{"compound": "LaTa7O19", "space_group": "P-6c2", "method": "HSE06", "calculated smallest direct gap [eV]": 4.75, "calculated Eg (with SOC) [eV]": 4.60, "crystallographic density Dx [g/cm^3]": 8.44, "energy above the convex hull of competing phases [meV atom⁻¹]": -12}
{"compound": "Bi2GeSe4", "space_group": "R3m", "method": "r²SCAN+D4", "mean atomic volume [Å^3/atom]": 27.6}
{"compound": "SrO2 (strontium dioxide)", "space_group": "I4/mmm", "system": "interstitial He (He_i)", "method": "r2SCAN", "remark": "in a cell of 15 atoms", "binding energy (BE) of one additional He atom [eV]": -0.72, "partial atomic volume of a single added He atom [Å³]": 22.8}
{"compound": "ZrGe2O6", "space_group": "P-31m", "method": "r2SCAN", "formation energy from the elements [eV/atom]": -2.44}
{"compound": "Y2ZnS4", "space_group": "Fd-3m", "system": "(100) surface", "method": "r2SCAN", "ionisation energy [eV]": 5.84}
{"compound": "mu-phase Ni7Ta6", "system": "(10-11) surface plane", "method": "r2SCAN", "specific surface energy [J m⁻²]": 2.81}
{"compound": "Sr2Bi2S5", "space_group": "P-3m1", "system": "neutral S vacancy", "method": "r2SCAN", "ΔM_tot per vacancy [μ_B]": 0.00}
{"compound": "HgBiAs", "space_group": "P3m1", "system": "interstitial C", "method": "r²SCAN+rVV10", "binding energy (BE) of one additional C atom [eV]": -2.71, "partial atomic volume of a single added C atom [Å³]": 9.2, "change in total cell magnetisation on addition of one carbon atom [μ_B]": 0.00}
{"compound": "monazite-type praseodymium vanadate", "method": "the study of doping limits (r²SCAN, against HSE06's band edges)", "VBM-referenced Fermi energy at the hole-doping limit [eV]": 1.75, "n-type doping limit below the conduction band minimum [eV]": 0.161}
{"compound": "lanthanum rhodium antimonide (La5RhSb2)", "space_group": "Pnma", "system": "(011) surface plane", "method": "RPBE", "RPBE adsorption energy of H [eV]": -0.91, "ΔE_ads(OH) at the RPBE level [eV]": -2.23, "difference in adsorption energy (H minus OH) calculated with the RPBE functional [eV]": 1.33}
{"compound": "La-Mg-Pd compound LaMgPd", "space_group": "P-62m", "system": "(21-30) surface plane", "method": "r2SCAN", "specific surface energy [J m⁻²]": 1.00}
{"compound": "NdMgCu4", "space_group": "F-43m", "method": "r2SCAN", "shear modulus μ [GPa]": 40, "Young's modulus (Y) [GPa]": 105}